Simulation summary

Q: What does HSE06 ΔSCF on r2SCAN geometries give for the nearest metal to an H on metal at an O vacancy holding one H (charge +1) in amorphous In-Ga-Zn oxide (In:Ga:Zn = 4:1:1) (remark: not checked against measurements; a learned potential made the glass; without the cell's charged background, about 0.2 eV higher per unit of positive charge)?
A: The ΔE$_{B}$(Ga 2p) relative to the Ga average in the defect-free film (mean of 6 sites where the atom is Ga) is 0.16 eV, the lowest shift in Ga 2p core-electron binding energy (ΔCEBE) among 6 gallium sites, measured from the gallium mean in the defect-free film is -0.01 eV and the Ga 2p BE shift vs. the defect-free film's Ga mean (highest of 6 sites occupied by Ga) is 0.55 eV.

Task: estimate the ωB97M-V/SMD//B3LYP-D4 with no outer waters result for [Cd(HSO$_{4}$)(H$_{2}$O)$_{5}$]⁺(aq) (octahedral, singlet, ligand bound by 1 sulfuryl O, protonated at sulfuryl O; ligand, in any protonation state: sulfate).
Answer: IAO-derived charge on the cadmium atom 1.60 e, intrinsic atomic orbital charge on the hydrogen sulfate ligand -0.94 e, average intrinsic atomic orbital (IAO) charge per coordinated water molecule 0.07 e and q$_{IAO}$(most positive H) 0.440 e

Q: What does harmonic transition-state theory on r2SCAN+rVV10//rev-vdW-DF2 give for the reaction H$_{2}$* → 2 H* on Al-terminated Al$_{3}$Ti(110) precovered with 8.6 I per nm² (in-plane cell area 1.4 nm²) (remark: the same calculation in rev-vdW-DF2 missed its lab check on clean surfaces' barriers; the surface itself rearranges; the layer rearranges into a lower form than its reference; the layer has a lower arrangement that the search missed; counts from the reactant's rearranged layer; the top may be too high, as its layer is in a higher form than the reactant's; the search may have missed a lower arrangement of the layer; may include a further rebuilding of the surface; a lower path may have been missed; DFT didn't follow the whole path)?
A: The log10(k$_{f}$/s⁻¹) at 200 °C is -3.4, the log10(k$_{f}$/s⁻¹) at 300 °C is -1.1 and the log10(k$_{f}$/s⁻¹) at 400 °C is 0.5.

Task: estimate the optB88-vdW//rev-vdW-DF2 result for CH$_{3}$-precovered Rh(211) (7.5 CH$_{3}$ per nm²) with adsorbed CH$_{4}$ (in-plane cell area 1.07 nm²) (remark: the same calculation in rev-vdW-DF2 missed its lab check on clean surfaces).
Answer: chemisorption or physisorption energy (negative if bound) -0.18 eV and change in adsorption energy relative to the clean surface (positive = weaker binding) 0.08 eV

Task: estimate the r²SCAN result for the point defect Sc$_{B}$ in cubic BAs [F$\bar{4}$3m] (q = 0) (remark: such values missed their lab check; one k-point can split like atoms by about 0.3 eV).
Answer: initial-state As 3d core-level binding-energy shift relative to the perfect crystal (single atom 2.4 Å from the defect center, lower value of the 2 inequivalent sites at that distance) -0.84 eV, initial-state As 3d core-level binding energy shift relative to the pristine crystal, averaged over 3 atoms at 2.4 Å from the defect center (higher value of 2 inequivalent site types at that distance) -0.69 eV and initial-state As 3d core-level binding-energy shift relative to the perfect crystal, averaged over 3 atoms 3.5 Å from the defect center 0.34 eV

Task: estimate the PBE0-D3(BJ)//ωB97X-D3(BJ) result for the gas-phase dissociative electron attachment e⁻ + Se(NEtMe)2 → Se(NEtMe)⁻ + NEtMe (remark: not checked against measurements).
Answer: thermodynamic threshold energy at 0 K 0.31 eV

Task: estimate the HSE06-D3(BJ)//r2SCAN+rVV10 result for the reaction La(C2H5)* + Cl* + C2H6(g) → La(C2H5)2* + HCl(g) at a top La atom (originally bonded to 8 Cl) on LaCl$_{3}$(10$\bar{1}$0) (surface area of 1.96 nm² per cell) (remark: not checked against measurements).
Answer: ΔE of ligand uptake 2.95 eV

Task: estimate the B3LYP-D4/C-PCM with 12 explicit outer waters result for [Co(C$_{2}$H$_{4}$NO$_{2}$)$_{2}$(H$_{2}$O)$_{2}$]⁺(aq) (octahedral, singlet, ligand bound by 2 amine N and 2 carboxyl O; ligand, in any protonation state: glycinate).
Answer: average distance from cobalt to the coordinated carboxyl oxygen 1.885 Å, average Co–N(amino) bond distance 1.956 Å, average Co–O$_{w}$ bond distance 1.938 Å, number of solute–H···OH₂ hydrogen bonds to the outer waters 7 and H-bond count with outer waters (solute as acceptor) 4

Q: What does r2SCAN on r2SCAN+rVV10 geometries give for an O atom (in C4H12NO3Si; bonded to O and Si) of the adsorbed product of the step O-SiMe2(NMe2)* + O3 → O-SiMe(NMe2)(OOOMe)* (earlier: SiMe2(NMe2)2 binds at O-H and loses NMe2 as HNMe2) on (101) face of alpha-cristobalite SiO$_{2}$ carrying 4.9 hydroxyls per square nanometre as single silanols (surface coverage 0.61 nm⁻²) (remark: the product may have lower forms; less sure, as electrons probably drifted into a level that the hole pulls down)?
A: The atoms-in-molecules (AIM) charge on O with the core vacancy present and its charge counted is -0.52 e and the core-hole-induced increase in the adsorbate's Bader electron count (overestimates CT) is 0.09.

Q: What does LC-ωPBE give for a Si dangling bond (backed by three Si) near the interface of SiO2 on Si(001) (model 3) (0.8 Å into the Si from interface 2, total charge 0, reaction: Si• + H2O → Si-OH + H) (remark: one path at one site in one model; the bonds that change differ from those named; the released atom ends up bonded, not free; the reactants have a lower arrangement; not checked against measurements)?
A: The initial-state energy relative to the isolated neutral dangling bond and gas-phase H$_{2}$O is 0.37 eV.

Task: estimate the ωB97M-V/SMD//B3LYP-D4 result for the aqueous cleavage of the Sn-O bond of Sn(OH)3-OSn(OH)2CH3 (a cluster model of a tin-oxo resist) by acid hydrolysis with H3O⁺ (3 further explicit waters, etchant at 1 mol/L, hydrolysis) (remark: this method missed its lab check; the metal has fewer neighbors than in many solids, so may react far more easily than its film; the metal may hold too few waters; ωB97M-V's barriers on metals are below measured ones; forms with a further bridge, which can be much lower, were left out).
Answer: overall free-energy barrier ΔG‡ (25 °C, largest climb from the reactants or any earlier minimum) 35.0 kJ/mol and log10(k$_{Eyring}$/s⁻¹) per bond at 25 °C with 1 mol/L etchant 6.7

Q: What does r2SCAN+rVV10 give for initially bare Ag(111), after adsorbing 13.9 H per nm² (0.86 nm² cell) (remark: this method missed its lab check on level shifts)?
A: The work function Φ is 5.00 eV and the work function change upon surface modification is 0.49 eV.

Task: estimate the r2SCAN+rVV10 result for the etch step (*GeCl)(*Si)2SiCl + H(g) → Si-H-Si, with the radical bridging the two atoms whose bond has parted (H• breaking the Si-Si back bond) on Si0.5Ge0.5(100)-(2×1), with one Cl on each dimer atom (at a site where one Si atom starts bonded to Cl at 2.05, Si at 2.35, Si at 2.36, Ge at 2.47 Å, 1.22 nm² cell) (remark: not checked against measurements; one random arrangement of the alloy).
Answer: reactant adsorption energy before reaction (negative means binding) -0.07 eV

Task: estimate the GGA-PBEsol result for diffusion of Mn along the Ru(0001)–TiN(111) coincidence boundary, TiN being Ti-terminated (periodic interface cell with 16:13 surface cells, 13.9° between the lattices, TiN strain 0.3% × 0.3%) (remark: the same calculation in r2SCAN missed its lab check; an idealized interface).
Answer: activation enthalpy of diffusion in the [2$\bar{1}$$\bar{1}$0] direction, including any defect formation enthalpy 4.35 eV, activation enthalpy of diffusion in the [01$\bar{1}$0] direction, including any defect formation enthalpy 4.35 eV, activation energy in the easiest direction minus the bulk value -0.91 eV and effective boundary activation energy with segregation, Q$_{gb}$ + E$_{seg}$, minus the bulk activation energy (lowest-Q direction) -1.00 eV

Task: estimate the r²SCAN result for an O atom (bonded to 4 In; 2.94 Å from the defect) at interstitial H (charge -1; as a hydroxyl; nearest metals In at 2.6 Å, In at 2.7 Å, In at 2.9 Å, In at 3.2 Å and In at 3.2 Å) in am-In$_{2}$O$_{3}$ (remark: such values missed their lab check; a learned potential made the glass; metals trap two of the electrons, and in HSE06 such forms are almost never as stable as charge +1; includes a lasting rearrangement of the glass).
Answer: ¹⁷O C_Q 2.57 MHz and η (EFG) 0.42

Q: What does LAK with a full core hole on r2SCAN geometries give for the O atom (of those within 4 Å) whose 1s level changes most at an O vacancy (charge +2) in amorphous In-Ga-Zn oxide (In:Ga:Zn = 5:1:6) (remark: such values missed their lab check; a learned potential made the glass; some sites aren't minima in HSE06; some sites include a lasting rearrangement of the glass)?
A: The center of gravity of the O K-edge absorption between 528 and 548 eV, averaged over the 3 sites with 2 In and 1 Zn nearest neighbors (1 eV broadening, calibrated against the experimental ZnO peak) is 538.34 eV, the center of gravity of the O K-edge absorption from 528 to 548 eV (mean of the 3 sites coordinated to 4 In, 1 eV broadening, energy scale calibrated to the measured ZnO peak) is 537.96 eV, the 5-site mean of the normalised first moment M$_{1}$/M$_{0}$ of the O K-edge XAS for absorbers bonded to 1 In, 1 Ga and 2 Zn (528–548 eV integration window, 1 eV broadening, calibrated against the measured ZnO peak) is 538.42 eV, the center of gravity of the O K-edge absorption between 528 and 548 eV, averaged over the 5 sites with 1 In and 3 Zn nearest neighbors (1 eV broadening, calibrated against the experimental ZnO peak) is 538.45 eV, the O K-edge onset shift relative to the same atom without the defect, averaged over 28 sites is -0.36 eV and the change in onset energy of an atom's O K-edge absorption on introducing the defect, lowest of 28 sites is -1.34 eV.